DFT results

At the DFT-HSE06 level, a neutral Al vacancy (next to 6 Al, 4 Co and 4 Ru) in Ru2Co3NiAl6 in Pmmm (24-atom cell, from the pure elements) (remark: doubtful: it includes the strain energy of another functional's geometry) shows a formation energy E_f of 5.04 eV.
At the DFT-PBEsol level, a neutral C vacancy in a sheet of Ti2CF2 (45-atom cell) shows a WF of 4.58 eV.
At the DFT-HSE06 level, the (100) facet of FePd2Cu in I4/mmm (t_film = 5.8 Å) (remark: doubtful: the cells may be in different spin or electronic states, so their differences needn't come from the stated change) shows a magnetic moment per atom of 0.97 μB per atom.
At the DFT-HSE06 level, Ba2TiMnSe6 in P-3m1 (remark: not the ground state; doubtful: it includes the strain energy of another functional's geometry) shows an enthalpy of formation of -1.41 eV/atom.
According to DFT-HSE06, the point defect V(Nb)[0] (site 2 of 2) in ordered Ta0.2Nb0.8C in R-3m (40-atom supercell, elemental reference states) (remark: doubtful: it includes the strain energy of another functional's geometry) has a formation energy E_f of 5.26 eV.
At the DFT (LDA) level, Au substituting for Cu in SrNiCuSi in P-6m2 (1 in 8) (remark: doubtful: it includes the strain energy of another functional's geometry) shows a substitution energy of -0.21 eV.
According to DFT-HSE06, the (010) surface of In2AlSb3 in Cmc21 (9.1 Å film) (remark: doubtful) has a N(E) within ~0.2 eV of E_F of 0.344 states/eV per atom.
At the DFT-PBEsol level, the point defect Ti(Y) in YCu2BiO2Se2 in P4mm (on 1 of 4 sublattice sites) shows a substitution energy of 2.77 eV.